DFT results

crystal  space group  theory  calculated bandgap energy [eV]
Hf2NSe  P63/mmc  HSE12s+SOC  0.0